DFT results

[transition-state theory on optB88-vdW//r2SCAN+rVV10 (no better than guessing on published processes)] clean (0001) surface of ruthenium in comparison with amorphous HfO2 bearing 6.7 OH per square nanometer, initial uptake of MoO2Cl2 after the inhibitor acetylacetone (enol) (100 Pa; a full layer wherever it stays), 10 Pa precursor partial pressure (remark: r2SCAN+rVV10 missed its lab check on sticking probabilities; first steps on ideal surfaces, not a film's selectivity; one patch of a glass that a learned potential made; this approach missed its lab check on selectivity; uptake on HfO2 is rough; uptake on Ru(0001) may be too high): log10 of the uptake selectivity for Ru(0001) over HfO2 (ratio of rates) at 250 °C = 7.4